DFT results

Crystal; Symmetry; Case; Method; Theoretical band gap [eV]; experiment
SnNi3Ge2; P6/mmm, hexagonal; -; r2SCAN+rVV10; 0.00; -
MgTiO3; Cmcm; -; DD-r2SCANH; 4.17; MgTiO3 (R-3): band gap 3.7 eV (298 K)
LaLuO3; P-6m2; -; LDA (VWN); 1.68; LaLuO3 (perovskite, Pnma): optical gap 5.6 eV
Ga2AlInAs3Sb; Cm, monoclinic; -1% biaxial strain in the (100) plane; GW (G0W0@HSE06); 1.28; -
Mg6LaZr; P4/mmm, tetragonal; -; r2SCAN meta-GGA; 0.00; -
InAl2Ga4P4Sb3; Cm, monoclinic; -; DD-r2SCANH; 0.85; -
4H-SiC; P63mc; at 5 GPa; QSGW; 3.50; SiC (4H, P63mc) at ambient pressure: band gap 3.26 eV (below 5 K)
wurtzite magnesium selenide; -; +2.4% biaxial strain in the (10-10) plane; RS-DDH; 3.88; unstrained MgSe (zincblende, F-43m): band gap 4.0 eV
SrIn2P2; R-3m, rhombohedral; -; DFT-LDA; 0.00; -
K3Sc3Se2STe3; Cm, monoclinic; +0.8% uniaxial strain along [100]; DFT-LDA; 0.76; -
YLaPdCu; F-43m, cubic; -; HSE06 hybrid DFT; 0.00; -
CaNiC; P4_2/mmc, tetragonal; -; revTPSS; 0.00; -
γ′-gallium selenide; -; -1.5% biaxial strain in the (0001) plane; HSEsol; 2.03; unstrained GaSe (phase not stated): band gap 2.0 eV (approximate value)
Sc2GaAlN4; C2/m, monoclinic; at 2 GPa; AM05; 0.99; -
CoNi5; P4/mmm, tetragonal; -; WC; 0.00; -
Pt8AgAu; P2/m, monoclinic; -; HSE06 hybrid DFT; 0.00; -